Computed values

Compound, Symmetry, Method, Bulk modulus B0 [GPa]
anti-CdCl2-type cesium oxide, -, r2SCAN+rVV10, 14
monoclinic Ag₂F₈Mg₃, "C2/m, No. 12", DFT-r2SCAN, 64
tetragonal AlMgPt₄Sc₂, "P4/mmm, No. 123", DFT-r2SCAN, 158
cubic rubidium manganese trichloride, -, r2SCAN+U, 35
monoclinic CaCu₄Ga₂O₁₄Sr₄Y, "C2, No. 5", DFT-r2SCAN, 126
triclinic ordered Ge₀.₃₁₂₅Si₀.₆₈₇₅, "P1, No. 1", DFT-r2SCAN, 89
monoclinic As₂CaO₈V, "C2/m, No. 12", r2SCAN+U, 70
orthorhombic AgBaGe, "Imm2, No. 44", DFT-r2SCAN, 44
orthorhombic MnPt₂, "Cmcm, No. 63", DFT-r2SCAN, 202
rhombohedral P₂Se₆Ti, "R3, No. 146", r2SCAN+rVV10, 20
orthorhombic CaGa₅Ni₂, "Immm, No. 71", DFT-r2SCAN, 87
monoclinic Au₆ZnZr, "C2/m, No. 12", DFT-r2SCAN, 148
tetragonal BMnY, "P4/nmm, No. 129", r2SCAN+rVV10, 80
orthorhombic InLaNi₂, "Pmma, No. 51", DFT-r2SCAN, 82
trigonal ordered LaPd₂Ga₀.₅Al₀.₅, "P-3m1, No. 164", DFT-r2SCAN, 91
LaCuSb, P63/mmc, DFT-r2SCAN, 71
hexagonal CuPt₃Y₂, "P6₃/mmc, No. 194", DFT-r2SCAN, 156
AgGaCr4Se8, F-43m, DFT-r2SCAN, 74
Ba2Ga3Al4Sn, P-4m2, DFT-r2SCAN, 53
orthorhombic praseodymium scandate, -, DFT-r2SCAN, 172
CoC8O4F4·4H2O, P-1, r2SCAN+U+rVV10, 30
orthorhombic LiSi₃Sr₂, "Fddd, No. 70", DFT-r2SCAN, 48
orthorhombic Ca₂LaRh, "Cmcm, No. 63", DFT-r2SCAN, 28
NaCo2(SO3)2(OH)·H2O, P-1, r2SCAN+U+rVV10, 52